First-principles data

Within DFT (r2SCAN), the 10 O atoms (those within 4 Å of the defect) at an O vacancy (charge +2; the missing O was bonded to 1 In, 1 Ga and 1 Zn; nearest metals Zn at 1.7 Å, In at 2.3 Å, Ga at 2.3 Å, Ga at 3.3 Å and Zn at 3.5 Å) in low-density amorphous InGaZnO<sub>4</sub> (4.75 g/cm³) (remark: not checked against measurements; a learned potential made the glass; without the cell's charged background, about 0.2 eV higher per unit of positive charge) is found to have an average defect-induced change in the initial-state O 1s binding energy of the same atoms of 0.28 eV.